{"compound": "InBiO2", "space_group": "P6_3/mmc, hexagonal", "system": "-3.6% (11-20) biaxial strain", "method": "DFT-r2SCAN", "lowest optical phonon at the zone centre (negative if imaginary) [cm⁻¹]": 25.56}
{"compound": "MgLaYAl", "space_group": "F-43m, cubic", "method": "DFT-r2SCAN", "lowest optical phonon at the zone centre (negative if imaginary) [cm⁻¹]": 139.9}
{"compound": "NdCu2Ge2", "space_group": "I4/mmm", "method": "DFT-HSE06", "lowest optical phonon at the zone centre (negative if imaginary) [cm⁻¹]": 70.28}
{"compound": "Zr2PdAu3Al2", "space_group": "P3m1", "method": "DFT-PBEsol", "lowest optical phonon at the zone centre (negative if imaginary) [cm⁻¹]": 67.71}
{"compound": "NiO", "space_group": "P3m1", "method": "DFT-r2SCAN", "lowest optical phonon at the zone centre (negative if imaginary) [cm⁻¹]": -321.5}
{"compound": "K2FeGeTe4", "space_group": "I-42m, tetragonal", "system": "+0.5% [001] uniaxial strain", "method": "DFT-PBEsol", "lowest optical phonon at the zone centre (negative if imaginary) [cm⁻¹]": 43.27}
{"compound": "rock-salt InAs", "space_group": "Fm-3m", "system": "-3% uniaxial strain along [110]", "method": "optB88-vdW", "lowest optical phonon at the zone centre (negative if imaginary) [cm⁻¹]": 101.7}
{"compound": "Li2GeSe3", "space_group": "Imm2, orthorhombic", "method": "DFT-r2SCAN", "lowest optical phonon at the zone centre (negative if imaginary) [cm⁻¹]": 51.09}